crystal & symmetry & case & theory & result \\
\hline
BaCaBi & I4/mmm, No. 139 & - & DFT (PBE) & shear modulus (Hill average) 16.70 GPa; Young's modulus (Hill average) 40.40 GPa; elastic constant C11 40.16 GPa; elastic constant C12 2.26 GPa; elastic constant C13 17.67 GPa; elastic constant C33 73.11 GPa \\
Pb4SnS2Te3 & C2/m, No. 12 & -0.5% biaxial strain in the (001) plane & PET-OMat-S (machine-learned potential) & volume 31 Å³/atom \\